DFT results

Crystal, System, Functional, Remark, O(film)–Ru(electrode) contacts per unit interface area [per nm²], Closest O(film)···Ru(electrode) contact [angstrom], Average O(film)–Ru(electrode) contact distance [angstrom], Hf(film)–Ru(electrode) contacts per unit interface area [per nm²], Closest Hf(film)···Ru(electrode) contact [angstrom], Average Hf(film)–Ru(electrode) contact distance [angstrom]
zero-bias MIM junction of FE HfO₂(111) (Pca2_1) with Ru(0001) on both sides, "6 cation planes thick, hcp Ru strained to fit the film, abrupt single-domain model, polarization counted from cubic fluorite, with 1/2 H added for each outermost cation at its top interface, polarized toward the top interface, at the interface that the polarization points away from", r²SCAN+rVV10, not checked against measurements, 11.1, 1.98, 2.20, 33.4, 2.96, 3.44